Calculated properties

With DFT (PBEsol), we obtain for a sheet of AlSe (on the lattice of GaSe) an ionization potential of 5.86 eV.

With SevenNet-l3i5 (machine-learned potential), we obtain for Pb2ZrTiO6 [Pmm2] (+3.6% biaxial strain in the (001) plane, other dimensions held) an energy relative to the unstrained cell of 29.18 meV/atom and a mean in-plane stress, positive in tension of 8.222 GPa.

Calculations on a sheet of MoSe2 with DFT (PBEsol) yield an ionization potential of 5.36 eV.

Calculations on Ti2CO2 [I-4m2] (at 9 GPa) with DFT (PBEsol) yield a lattice constant a of 3.234 Å, a lattice constant c of 10.73 Å, a density of 4.136 g/cm³, a mean distance to the nearest neighbour of 1.862 Å, a shortest distance from C to its first shell of neighbours of 2.010 Å and a longest distance from C to its first shell of neighbours of 2.010 Å.